Computed values

Compound; Space group; Case; Theory; Remark; Surface energy [J/m2]
GaAlSb2; Pmn21; (100) surface, 4.3 Å film; rev-vdW-DF2; doubtful: it includes the strain energy of another functional's geometry; 0.53
Ga2In3P4Sb (010) surface; No. 8; 4.1 Å thin film; r2SCAN; -; 0.55
Ag2Se3Sn (010) surface; No. 36; 7.3 Å thin film; PBEsol; -; 0.14
Al4PdSi (110) surface; No. 141; 8.4 Å thin film; TM; doubtful: it includes the strain energy of another functional's geometry; 1.32
CrNi5 (10-10) surface; No. 189; 7.4 Å thin film; r2SCAN; doubtful; 2.55
CoO6SeSr (11-20) surface; No. 149; 9.7 Å thin film; r²SCAN+rVV10; doubtful: it includes the strain energy of another functional's geometry; 0.89
SSb2Y3 (10-10) surface; No. 164; 10.8 Å thin film; HSE06; doubtful: it includes the strain energy of another functional's geometry; 1.41
NbV2W3Mo6; Cmmm; (010) surface, 4.7 Å film; MS-PBEl; doubtful: it includes the strain energy of another functional's geometry; 3.73